1. bare anatase TiO2(101), O atom (bonded to H and C; donating an H bond to O) of intact adsorbed CF3COOH, coverage 0.86 per nm²: PBEsol ΔSCF on r2SCAN+rVV10 geometries (remark: its lab check passed, but had no case like this) BE(O 1s) relative to E_vac of the surface prior to adsorption (single-line experimental calibration) 539.00 eV, O 1s core-level shift with respect to the substrate line 3.33 eV
2. cyclo[CCH2CH2CCHCH2CHCH](ads) + O(ads) → cyclo[CCCH2CH2CCHCH2CH](ads) + OH(ads) on Ir(100): harmonic transition-state theory on RPBE//rev-vdW-DF2 log10 of the forward rate coefficient in s⁻¹ per surface site at 200 °C, for unit coverages of the reactants 5.7, log10 of the forward rate coefficient in s⁻¹ per surface site at 300 °C, for unit coverages of the reactants 7.0, log10 of the forward rate coefficient in s⁻¹ per surface site at 400 °C, for unit coverages of the reactants 8.0, log10 of the site-normalized backward rate constant in s⁻¹ at unit coverages, 300 °C 2.7
3. a-InGaZnO (In:Ga:Zn = 1:3:2), O atom (bonded to 1 In and 2 Zn; 3.27 Å from the defect) at an O vacancy (charge +2; the missing O was bonded to 2 In, 1 Ga and 1 Zn; nearest metals Zn at 2.2 Å, In at 2.3 Å, In at 2.3 Å, Ga at 2.9 Å and Ga at 3.2 Å): HSE06 on r2SCAN geometries (remark: such values missed their lab check; a learned potential made the glass) oxygen-17 quadrupolar coupling C_Q 6.21 MHz
4. ZrB2 (space group P6/mmm), AlB2-type structure, in tension along [0001], other stresses relaxed: DFT-r2SCAN (remark: this method missed its lab check) ideal tensile strength (first maximum of the true stress) 55.1 GPa, ratio of theoretical strength to Young's modulus (σth/E) 0.139
5. Cl on O's site in amorphous In-Ga-Zn oxide (In:Ga:Zn = 3:2:1), at an O site originally bonded to Ga at 1.97 Å, In at 2.12 Å, In at 2.19 Å, In at 2.22 Å: HISS (remark: a learned potential made the glass; not checked against measurements; one site in one model) Fermi level, counted upwards from the conduction band minimum, at which the ion takes two electrons and parts into a neutral O vacancy and a distant ion (charge +1) -0.03 eV
6. cubic platinum (space group Fm-3m), sheared along [1-10] on (110), cell otherwise free to relax: DFT-PBEsol (remark: the same calculation in r2SCAN missed its lab check; sensitive to the electronic smearing; in r2SCAN an instability sets in before the peak) ideal shear strength (first maximum of the true stress) 4.80 GPa
7. diamond cubic elemental silicon (space group Fd-3m), nearest-neighbor Li_i–Au_Si pair, charge -1, spin 1/2, about C1 symmetry, nucleus: Si with 3 Si at 2.32 to 2.36 Å, 1 Au at 2.41 Å and 1 Li at 2.69 Å, 3.81 Å from the atom with the most spin: DFT-HSE06 Voronoi spin population of the atom 0.069 electrons, s-projected spin magnetization within the atom's PAW sphere 0.004 electrons, p-orbital spin population in the atom's PAW sphere 0.022 electrons, integrated d spin density inside the atomic PAW sphere 0.002 electrons
8. indium interstitial in amorphous La2O3, EF − E_VBM = Eg/2: DD-PBE0 on r2SCAN geometries (remark: not checked against measurements; a learned potential made the glass; this method may prefer other sites) most stable charge state 1 e
9. dicobalt hexacarbonyl tert-butylacetylene adsorbed on Si0.5Ge0.5(100)-(2×1), with one Cl on each dimer atom, molecular adsorption, coverage 0.41 nm⁻²: r2SCAN+rVV10 (remark: not checked against measurements; one random arrangement of the alloy) E_slab+ads − E_slab − E_ads,free -0.63 eV
10. an In dangling bond (backed by two P and one O) near the interface of Al2O3 on In-terminated InP(001), 0.4 Å into the InP from interface 2, the lower cation-terminated (001) face of InP against Al2O3, total charge 0, reaction: In• + NH3 → In-NH2 + H: HISS + transition-state theory with a kT/h prefactor (remark: one path at one site in one model; the released atom ends up bonded, not free; not checked against measurements) log10 k_−1 (k_−1 in s⁻¹, reverse step, ZPE-corrected) at 125 °C 2.0, log10 k_−1 (k_−1 in s⁻¹, reverse step, ZPE-corrected) at 400 °C 6.7
11. amorphous In-Ga-Zn oxide (In:Ga:Zn = 1:4:1), Ga atom (with a share of the trapped electrons; neighbours O at 1.86, 1.93 and 2.08 Å; nearest metal Ga at 2.42 Å; 3.12 Å from the defect) at an O vacancy holding one H (charge -1; as H on metal; the missing O was bonded to 2 Ga; nearest metals Ga at 1.9 Å, Ga at 2.3 Å, Zn at 2.6 Å, Ga at 2.9 Å and Zn at 3.0 Å): DFT-r2SCAN (remark: a learned potential made the glass; metals trap two of the electrons, and in HSE06 such forms are almost never as stable as charge +1) additional s electron count in the atom's sphere compared with its defect-free value 0.12
12. atomic I adsorbed on Al-terminated γ-TiAl(110) precovered with 7.3 I per nm², 1.37 nm² cell: rev-vdW-DF2 (remark: the surface itself rearranges; the layer has a lower arrangement that the search missed; the search may have missed a lower arrangement of the layer; may include a further rebuilding of the surface) Bader charge on the adsorbate (net) -0.68 e, change in surface work function after adsorption -0.34 eV, highest harmonic wavenumber of the adsorbate 116 cm-1
13. amorphous Ga-Zn oxide (Ga:Zn = 1:2), Ga atom (bonded to 5 O; 2.98 Å from the defect) at an O vacancy (charge +2; the missing O was bonded to 2 Ga and 1 Zn; nearest metals Zn at 2.8 Å, Ga at 2.9 Å, Ga at 3.0 Å, Zn at 3.0 Å and Ga at 3.3 Å): DFT-r2SCAN (remark: not checked against measurements; a learned potential made the glass; includes a lasting rearrangement of the glass; without the cell's charged background, about 0.2 eV higher per unit of positive charge; with the core hole its sign may differ) initial-state Ga 1s core-level binding energy shift relative to the Ga average in the defect-free film 0.27 eV, initial-state Ga 1s core-level binding energy shift relative to the same atom in the defect-free structure 0.24 eV
14. Sn interface diffusion at the Mo(110) ∥ TiN(111) CSL interface (Ti termination), 14:13 heterointerface supercell, azimuthal angle 0.8°, misfit strain of 0.2% and -2.7% accommodated in TiN: DFT-r2SCAN (remark: this method missed its lab check; an idealized interface) E(substitutional Sn) − E(most stable Sn state there) 0.00 eV, relative stability of the Sn_Mo–V_Mo pair (energy above the most stable Sn state there) 2.15 eV
15. Zr(NMe2)4 adsorbed on bare GaAs(110), molecular adsorption, coverage 0.74 nm⁻²: RPBE-D3//r2SCAN+rVV10 (remark: the same calculation in r2SCAN+rVV10 missed its lab check) E_slab+ads − E_slab − E_ads,free -1.48 eV
16. H/Ge(001)-(2×1), H-covered everywhere but the reaction site, reaction AsH2* + H* → AsH* + H2(g) (elimination from an adsorbed fragment; the group's H leaves with the other site's H) at the two atoms of one dimer (Ge-AsH2 and Ge-H), periodic surface cell, 2.56 nm²: rev-vdW-DF2//r2SCAN+rVV10 (remark: not checked against measurements; its electronic state is in doubt) activation energy 1.46 eV, overall activation energy, largest rise from any state to a later one, with desorption included 1.56 eV
17. ordered Hf0.5Zr0.5O2 (space group P2_1), Pb_Hf center, ordered phase of the alloy, optimal growth conditions for incorporation, chemical potentials of -1.39 eV (Pb) and -9.21 eV (Hf) relative to their elemental references: r2SCAN with HSE06 band edges (remark: not checked against measurements) formation energy (charge 0, Fermi level at VBM) 1.00 eV, formation energy (charge -1, Fermi level at VBM) 4.11 eV, formation energy (charge -2, Fermi level at VBM) 6.97 eV, formation energy with the Fermi level at midgap 1.00 eV
18. the aqueous cleavage of the Ga-P bond of Ga(OH)2(H2O)-PH2 (a cluster model of GaP) by H3PO4, 4 further explicit waters, etchant at 1 mol/L, a path on which the metal first binds the new group: ωB97M-V/SMD//B3LYP-D4 (remark: this method missed its lab check; includes the metal's uptake of water; the metal may hold too few waters) free energy of the pre-reaction complex with respect to the isolated reactants at 25 °C -24.0 kJ mol⁻¹, G_rel of the 1st TS (forming Ga–O bond, 25 °C, zero at separated reactants) 0.6 kJ mol⁻¹, ΔG for forming the first intermediate, with the bond unbroken and a new non-water ligand on the metal, from the separate reactants at 25 °C -35.2 kJ mol⁻¹, Gibbs free energy of the second transition state (H transfer) relative to the separated reactants at 25 °C 30.8 kJ mol⁻¹, Gibbs free energy change at 25 °C from the separated reactants to the second intermediate, with the bond intact and a new non-water ligand on the metal center -6.2 kJ mol⁻¹, G_rel of the product complex (25 °C, reference: infinitely separated reactants) -35.0 kJ mol⁻¹
19. GaN(0001), with OH on three in four of the top Ga atoms and H2O on the rest, after replacing 8.6 OH per nm² by Br, 1.05 nm² cell: r2SCAN+rVV10 (remark: a rebuilt layer, which a real surface needn't reach; the polar slab has an unscreened field; the starting surface has a lower form) mean Bader charge before modification of surface Ga bonded to 1 Br of the added atoms 1.74 e, mean Bader charge of surface Ga bonded to 1 added Br, after modification 1.61 e, pre-modification average Ga–N back-bond distance (bonds that remain unbroken) at surface Ga sites that bind 1 added Br 1.939 Å, mean bond distance from surface Ga carrying 1 added Br to its back-bonded N neighbors, intact bonds, after modification 1.939 Å
20. Ge–O bond cleavage in Ge(OH)-OGeOH (a cluster model of GeO) by HF in aqueous solution, explicit solvation by 3 further H2O, 1 mol dm⁻³ etchant, by an associative mechanism: PBE0-D3(BJ)/SMD//B3LYP-D4 (remark: this method missed its lab check; the change with temperature is unreliable; rough, as its top isn't a saddle) lg(k/s⁻¹) per bond from Eyring theory at 80 °C and c(etchant) = 1 mol/L 8.2
21. elemental ruthenium (space group P6_3/mmc), ordered Zr-for-Ru substitution (1 per 16 Ru sites), electrically neutral P-6m2 cell of Ru15Zr, tensile test along [0001], fully relaxed apart from the imposed strain: DFT-r2SCAN (remark: not checked against measurements; run without spin, though a magnetic state lies lower at the highest stress; earlier instabilities weren't tested; the pure host has one before its peak) ideal tensile strength (first maximum of the true stress) 33.0 GPa, engineering tensile strain at peak stress 11.2 %, Δσ_ideal/σ_ideal(pure host) -27.3 %
22. cubic zirconium(IV) carbide (space group Fm-3m), vacancy-assisted rhodium migration, C-site species + V_C pair, chemical-potential range cut off by elemental precipitation or spontaneous vacancies, stability against other compounds not imposed: PBEsol on r2SCAN geometries (remark: the same calculation in r2SCAN missed its lab check; diffusion in real samples may be far faster) activation energy of diffusion with equilibrium vacancies, Zr-rich 2.22 eV, activation energy of diffusion with equilibrium vacancies, C-rich 3.19 eV
23. SiHCl3 adsorbed on hydroxylated hexagonal La2O3(0001), with 10.0 OH per nm², coverage 0.83 per nm², intact: HSE06-D3//r2SCAN+rVV10 (remark: not checked against measurements; one of several forms of this termination; the surface is metastable, as it has a lower form; at best metastable, as a reacted form is lower in r2SCAN+rVV10) E_slab+ads − E_slab − E_ads,free -2.52 eV
24. reaction ZrCp2Cl* + AlH3Cl* → ZrHCp2Cl* + AlH2Cl* on Al-terminated D023-ZrAl3(110): RPBE//rev-vdW-DF2 (remark: the path may rise further; the barrier may be far too high, as the path may not begin at the reactant's lowest pose; only an estimate, as no saddle converged; further bonds break past the saddle) transition-state energy relative to the separately adsorbed reactants 1.01 eV